Within DFT (r2SCAN), a neutral sulfur vacancy in Al2SiS (space group I-42d) (at the S-rich extreme) is found to have a formation enthalpy of 4.3 eV.